Simulation summary

* reaction in water of the OH⁻ anion with the silicon nitride model compound SiF3-N(SiH3)2 to break the Si–N bond, 6 additional explicit H₂O, etchant at 1 mol L⁻¹, associative reaction path: ωB97M-V/SMD//B3LYP-D4 (remark: this method missed its lab check; ωB97M-V's Si-N barriers are far below those from measured etch rates) ΔG‡ component at 25 °C from the electronic energy in vacuum 158.5 kJ/mol, continuum solvation contribution to the Gibbs energy of activation at 25 °C -76.5 kJ/mol, zero-point correction to the Gibbs free energy barrier at 25 °C -10.3 kJ/mol, thermal enthalpy correction to ΔG‡ (excluding ZPE) at 25 °C -6.1 kJ/mol, entropic barrier −TΔS‡ at 25 °C 15.1 kJ/mol
* fluorinated (-111) facet of m-HfO2 (θ_F = 18.3 nm⁻²), surface O atom (bonded to 2 Hf; 3.5 Å below the adsorbate-free surface's top heavy atom) beside intact adsorbed Si(OEt)4, θ = 0.76 nm⁻²: r2SCAN on r2SCAN+rVV10 geometries (remark: the surface is metastable, as it has a lower form; a bond of the surface opens) Bader charge on O in the ground state -1.20 e, Bader charge on core-ionised O, counting the hole's positive charge -0.73 e